Calculations on Ca<sub>3</sub>RuIn<sub>3</sub>Sn<sub>2</sub> in P-62m with r2SCAN meta-GGA yield a mean Bader charge (Ca) of 1.35 e, a mean Bader charge (Ru) of -1.17 e, a mean Bader charge (In) of -0.08 e and a mean Bader charge (Sn) of -1.32 e. Calculations on CaLaAlO<sub>4</sub> in I4mm with r2SCAN meta-GGA yield a mean Bader charge (Ca) of 1.58 e, a mean Bader charge (La) of 2.11 e, a mean Bader charge (Al) of 2.58 e and a mean Bader charge (O) of -1.57 e. Calculations on MnNi<sub>15</sub>Ge<sub>4</sub> in P4/mmm with r2SCAN meta-GGA yield a mean Bader charge (Mn) of 0.70 e, a mean Bader charge (Ni) of -0.10 e and a mean Bader charge (Ge) of 0.21 e. With r2SCAN meta-GGA, we obtain for ScPt<sub>6</sub>Ga in P4/mmm a mean Bader charge (Sc) of 1.72 e, a mean Bader charge (Pt) of -0.45 e and a mean Bader charge (Ga) of 0.97 e. With r2SCAN meta-GGA, we obtain for Ag<sub>5</sub>Au<sub>3</sub> in I-4m2 a mean Bader charge (Ag) of 0.16 e and a mean Bader charge (Au) of -0.27 e. Calculations on Pd<sub>3</sub>Pt<sub>2</sub> in I4/mmm with r2SCAN meta-GGA yield a mean Bader charge (Pd) of 0.09 e and a mean Bader charge (Pt) of -0.14 e. With r2SCAN+rVV10, we obtain for RbFeNbTe<sub>3</sub> in P2<sub>1</sub>/m a mean Bader charge (Rb) of 0.77 e, a mean Bader charge (Fe) of 0.39 e, a mean Bader charge (Nb) of 1.25 e and a mean Bader charge (Te) of -0.80 e. With r2SCAN+rVV10, we obtain for TaIrSe<sub>4</sub> in Pmn2<sub>1</sub> a mean Bader charge (Ir) of 0.07 e, a mean Bader charge (Ta) of 1.86 e and a mean Bader charge (Se) of -0.48 e. Calculations on BaZrV<sub>2</sub>O<sub>8</sub> in P-3m1 with r2SCAN meta-GGA yield a mean Bader charge (Ba) of 1.69 e, a mean Bader charge (Zr) of 2.75 e, a mean Bader charge (V) of 2.28 e and a mean Bader charge (O) of -1.12 e. With r2SCAN meta-GGA, we obtain for TlPdIO<sub>6</sub> in P312 a mean Bader charge (Tl) of 0.91 e, a mean Bader charge (Pd) of 1.52 e, a mean Bader charge (I) of 3.49 e and a mean Bader charge (O) of -0.99 e. With r2SCAN meta-GGA, we obtain for La<sub>4</sub>ScAg<sub>3</sub> in Pmmm a mean Bader charge (La) of 1.00 e, a mean Bader charge (Sc) of 0.10 e and a mean Bader charge (Ag) of -1.36 e. With r2SCAN meta-GGA, we obtain for K<sub>3</sub>LiAuO<sub>4</sub> in C2/c a mean Bader charge (K) of 0.83 e, a mean Bader charge (Li) of 0.88 e, a mean Bader charge (Au) of 1.07 e and a mean Bader charge (O) of -1.11 e. With r2SCAN meta-GGA, we obtain for BaSr2SnO5 in Immm a mean Bader charge (Ba) of 1.57 e, a mean Bader charge (Sr) of 1.56 e, a mean Bader charge (Sn) of 2.51 e and a mean Bader charge (O) of -1.44 e. With r2SCAN meta-GGA, we obtain for SrLaPdGe2 in C2/m a mean Bader charge (Sr) of 1.32 e, a mean Bader charge (La) of 1.56 e, a mean Bader charge (Pd) of -0.93 e and a mean Bader charge (Ge) of -0.98 e. Calculations on CoCr3(PO4)6 in P1 with r2SCAN+U yield a mean Bader charge (Co) of 1.94 e, a mean Bader charge (Cr) of 2.27 e, a mean Bader charge (P) of 3.90 e and a mean Bader charge (O) of -1.34 e. With r2SCAN+rVV10, we obtain for Sr<sub>3</sub>Al<sub>2</sub>Sb<sub>4</sub> in C2/m a mean Bader charge (Sr) of 1.41 e, a mean Bader charge (Al) of 1.54 e and a mean Bader charge (Sb) of -1.83 e.